First-principles data

compound & case & method & remark & result \\
\hline
a shorted capacitor of wurtzite AlN (0001) between W(110) electrodes & 8 cation planes thick, bcc W strained to fit the film, abrupt single-domain model, polarized from bottom to top, with one N vacancy in the layer of cation plane 3 from the bottom, one per 42 Å², neutral cell & r2SCAN+rVV10 & not checked against measurements & energy of vacancy formation (uncorrected, N$_{2}$ reservoir at 0 K) 5.91 eV; electron donation from the defect to the bottom electrode (BE) atoms by Bader partitioning 0.37; defect-to-top-electrode electron transfer (Bader, electrode atoms only) 0.06 \\
w-Al$_{0.67}$Sc$_{0.33}$N(0001) capacitor (Pt(111) electrodes, shorted, V = 0) & 8 cation planes thick, ordered alloy with zigzag chains of the rarer cation, fcc Pt strained to fit the film, abrupt single-domain model, polarized from bottom to top, with one N vacancy in the layer of cation plane 3 from the bottom, one per 55 Å², neutral cell & spin-polarized r2SCAN+rVV10 on geometries relaxed without spin & not checked against measurements & energy of vacancy formation (uncorrected, N$_{2}$ reservoir at 0 K) 3.96 eV \\
shorted Hf$_{0.5}$Zr$_{0.5}$O$_{2}$-based FeCAP (Pca21 phase, (111) orientation) with Pt(111) electrodes & 6 cation planes thick, ordered alloy, fcc Pt strained to fit the film, abrupt single-domain model, polarization counted from cubic fluorite, polarized from bottom to top, with one O vacancy just above cation plane 5 from the bottom (by its place in the cubic fluorite), on a site that is fourfold in the bulk, one per 45 Å², neutral cell & LDA on r2SCAN+rVV10 geometries & not checked against measurements; an electrode reconstructed & energy of vacancy formation (uncorrected, O$_{2}$ reservoir at 0 K) 5.61 eV \\
a shorted capacitor of wurtzite Al0.67Sc0.33N (0001) between Ta-ended TaN(111) electrodes & 8 cation planes thick, ordered alloy with zigzag chains of the rarer cation, rock-salt TaN strained to fit the film, abrupt single-domain model, polarized from bottom to top, with one N vacancy in the outermost layer at the top interface, one per 55 Å², neutral cell & PBEsol with a finer k-mesh on r2SCAN+rVV10 geometries & not checked against measurements; the electrode is strained by up to 5.4%; an electrode reconstructed & energy of vacancy formation (uncorrected, N$_{2}$ reservoir at 0 K) 3.17 eV \\
w-AlN(0001) parallel-plate capacitor (CoAl(110) plates, shorted, V = 0) & 8 cation planes thick, CsCl-type CoAl strained to fit the film, abrupt single-domain model, polarized from bottom to top, with one N vacancy in the outermost layer at the bottom interface, one per 42 Å², neutral cell & r2SCAN+rVV10 & not checked against measurements & energy of vacancy formation (uncorrected, N$_{2}$ reservoir at 0 K) 3.12 eV; electron donation from the defect to the bottom electrode (BE) atoms by Bader partitioning 1.14; defect-to-top-electrode electron transfer (Bader, electrode atoms only) 0.06 \\
shorted Hf$_{0.5}$Zr$_{0.5}$O$_{2}$-based FeCAP (Pca21 phase, (111) orientation) with Rh(111) electrodes & 6 cation planes thick, ordered alloy, fcc Rh strained to fit the film, abrupt single-domain model, polarization counted from cubic fluorite, polarized from bottom to top, with one O vacancy just above cation plane 4 from the bottom (by its place in the cubic fluorite), on a site that is threefold in the bulk, one per 45 Å², neutral cell & r2SCAN+rVV10 & not checked against measurements; includes a local reversal of the film's polarization; the defect may be spread over several sites; includes a change in the film far from the defect; includes a slide or shear of the stack; includes the electrode's rearranging & energy of vacancy formation (uncorrected, O$_{2}$ reservoir at 0 K) 5.00 eV \\
a shorted capacitor of wurtzite AlN (0001) between Al(111) electrodes & 8 cation planes thick, fcc Al strained to fit the film, abrupt single-domain model, polarized from bottom to top, with one N vacancy in the layer of cation plane 5 from the bottom, one per 58 Å², neutral cell & PBEsol with a finer k-mesh on r2SCAN+rVV10 geometries & not checked against measurements; an electrode reconstructed & energy of vacancy formation (uncorrected, N$_{2}$ reservoir at 0 K) 5.27 eV \\